Simulation summary

At the r2SCAN+rVV10 level, a Cu (111) coating on In2O3 (110) (bixbyite type) (remark: this method failed a lab check: a work of adhesion's change between two substrates) shows an interfacial work of separation of 1.53 J/m², a work of adhesion Wad (at most 2γ_metal) of 1.53 J/m² and an equilibrium contact angle of 100 °.
According to r²SCAN, the interface between Hf3Si2 and Ge (111) has a γ_int of 0.34 J/m².
According to r2SCAN with HSE06 band edges, the interface between V3B2 and ZnO (000-1) (remark: this method failed its lab check) has an n-type SBH of 0.13 eV and a p-type SBH of 2.37 eV.
According to dielectric-dependent PBE0, the a-Lu0.8Hf0.2O1.6/single-layer WS2 heterojunction (remark: a learned potential made the glass; this method failed its lab check) has a calculated insulator band gap of 5.814 eV.
According to r²SCAN, the crystalline HfW/a-HfO2 interface, with 2 interfacial O atoms per nm² (remark: a learned potential made the glass; this method failed its lab check) has an effective work function of 3.611 eV.
According to r²SCAN, interfacial Te occupying an Ge-or-Si site in the NiSi0.5Ge0.5(10-1)/Si0.5Ge0.5(111) contact (areal density 1.88 × 10¹⁴ cm⁻²) (remark: an idealized interface; this method failed its lab check) has an E_rel (Ge site, Si0.5Ge0.5 interior, main interface site = 0) of 2.29 eV, a site energy for Ge-site substitution in the third atomic plane of Si0.5Ge0.5 (referenced to the main interfacial site) of 1.44 eV, a site energy w.r.t. the main interface site (substituting for Ge, 1st Si0.5Ge0.5 atomic layer) of 0.95 eV, a site energy w.r.t. the main interface site (substituting for Ge, 1st NiSi0.5Ge0.5 atomic layer) of 0.00 eV, a site energy w.r.t. the main interface site (substituting for Si, 1st NiSi0.5Ge0.5 atomic layer) of 0.44 eV and an E_rel (Ge site, NiSi0.5Ge0.5 interior, main interface site = 0) of 1.46 eV.
At the r2SCAN with HSE06 band edges level, AuGa2 on Ge(110) (remark: this method failed its lab check) shows an n-type SBH of 0.71 eV and a p-type SBH of -0.06 eV.
According to r2SCAN+rVV10, BP (100) (F-43m) grown on Sc2O3 (100) (Ia-3) has an interfacial work of separation of 2.20 J/m², a shortest interatomic distance across the interface of 1.31 Å and an interfacial dipole of 2.46 eV.
At the r2SCAN+rVV10 level, a TiAl (101) coating on rhombohedral perovskite-structured LaAlO3 (11−20) (remark: this method failed a lab check: a work of adhesion's change between two substrates) shows an interfacial work of separation of 1.83 J/m², a work of adhesion Wad (at most 2γ_metal) of 1.83 J/m² and an equilibrium contact angle of 96 °.
At the r2SCAN+rVV10 level, MnPt (110) (P4/mmm) grown on HoRh (111) (Pm-3m) shows an interfacial work of separation of 3.36 J/m², a shortest interatomic distance across the interface of 2.45 Å and a contact potential difference Φ(film) − Φ(substrate) of 0.73 eV.
At the r2SCAN+rVV10 with HSE06 band edges level, a NiAl (110) coating on matlockite-structured LaOCl (001) shows an n-type SBH of 2.22 eV.
According to r2SCAN with HSE06 band edges, the interface between WIr and BeTe (001) (remark: this method failed its lab check) has an n-type SBH of 1.97 eV and a p-type SBH of 0.44 eV.